Computed values

1. EuO in Fm-3m, (001) surface, 9.9 Å film: DFT-PBEsol specific surface energy 0.7 J/m^2